Simulation summary

| compound | symmetry | case | theory | remark | ¹⁷O nuclear quadrupole coupling e²Qq/h [MHz] | Voronoi spin population of the atom [electrons] |
|---|---|---|---|---|---|---|
| low quartz (silicon dioxide) | - | Pt interstitial, charge +1, spin 1/2, about C2 symmetry, nucleus: O with 2 Si at 1.61 to 1.63 Å, 2.67 Å from the atom with the most spin, mean of 2 alike | r2SCAN on HSE06 geometries | - | -5.35 | 0.024 |
| monoclinic HfO2 | P21/c | Mo on Hf's site, charge -2, spin 1, about C1 symmetry, nucleus: O with 3 Hf at 2.11 to 2.19 Å and 1 Mo at 2.36 Å, 2.36 Å from the atom with the most spin | r2SCAN on HSE06 geometries | this charge is never the stable one | -0.91 | 0.044 |